Sm2Ir2Ge [Immm], (001) surface by r2SCAN -> specific surface energy 1.1 J/m^2
Mo2AlGe3 [P1], (-212) surface by r2SCAN -> specific surface energy 1.6 J/m^2